formula; system; theory; remark; drag-back force on the escaping fragment at 10.3 fs [eV/Å]; drag-back force on the escaping fragment at 20.8 fs [eV/Å]; drag-back force on the escaping fragment at 31.3 fs [eV/Å]; drag-back force on the escaping fragment at 44.8 fs [eV/Å]; drag-back force on the escaping fragment at 58.3 fs [eV/Å]; drag-back force on the escaping fragment at 73.3 fs [eV/Å]
initially bare amorphous HfO₂ surface modified by 0.8 added HF per nm²; recoil ejection of HfF from the surface, kick along the outward normal to the group HfF as a whole, which has 5 Hf-O bonds to the surface and whose Hf lies 2.00 Å below the highest atom, 1.19 nm² cell at 0 K, one trajectory after a recoil of 27.29 eV, the departing fragment being the kicked atoms with any ligands that hung on them, less any that have broken away; r2SCAN molecular dynamics; a learned potential made the glass; 5.05; 7.27; 8.11; 7.94; 4.30; 6.12